First-principles data

formula, symmetry, system, functional, result
Sr₇ZrN₆, Pbcn, -, DFT-r2SCAN, net spin moment 0.00 μB/atom
La₂Be₂O₅, C2/c, -, DFT-r2SCAN, highest principal lattice thermal conductivity (LTC) at room temperature from an r2SCAN phonon BTE calculation 2.88 W m⁻¹ K⁻¹
Cs₂GeSe₃, C2/m, -, "strained cells' levels (r2SCAN, without spin-orbit coupling)", deformation potential Ξ of the conduction band 0.6 eV
Tm2S3, Pnma, (301) surface, r2SCAN+rVV10, surface energy σ 0.99 J/m²
Na2Mg5Si4O14, P-1, -, r2SCAN+U, volumetric mass density 2.92 g cm⁻³; energy relative to the most stable decomposition products 48 meV atom⁻¹
MnSn₂O₆, P4₂/mnm, -, DFT-HSE06, net spin moment 0.33 μB/atom
Cu₂ZnSiSe₂S₂, Pc, -, DFT-HSE06, formation energy per atom -0.63 eV/atom
Mn₃Ru, P4/mmm, -, DFT-r2SCAN, formation energy per atom -0.15 eV/atom
ordered Mg₀.₂₅Zn₀.₇₅Se, I4̄2m, -, Boltzmann equation in r2SCAN, "BTE-calculated mean phonon thermal conductivity κph at room temperature using the r²SCAN functional 12.90 W m⁻¹ K⁻¹; lowest principal lattice thermal conductivity at room temperature from the phonon Boltzmann equation with r2SCAN force constants 12.84 W m⁻¹ K⁻¹; r2SCAN Boltzmann-transport lattice thermal conductivity anisotropy (highest/lowest direction) at room temperature 1.01; average frequency-normalised phonon linewidth at room temperature (Boltzmann transport, r2SCAN) 0.85 %; coherence fraction κC/(κP + κC) at room temperature from r2SCAN BTE calculations 1.03 %"
Fe₆Ga, R3̄m, -, "phonons alone in PBEsol, with the spins held in order, at 300 K", electron mean free path due to electron-phonon scattering at room temperature 5.0 nm; intrinsic (phonon-limited) resistivity ρ at room temperature 28.21 μΩ-cm
AgZn₂InS₄, I4̄, "temperature: 900, bands: hse06, carriers: holes, doping: 19", strained cells' stresses (r2SCAN), longitudinal modulus used as AMSET input 101 GPa
Ba₂V₃O₉, P2₁, -, DFT-r2SCAN, maximum magnetic moment on an individual atom 0.69 μ_B; magnetic polarization J 0.00 T; energy of the lowest non-ferromagnetic order relative to the ferromagnetic state -4 meV per magnetic atom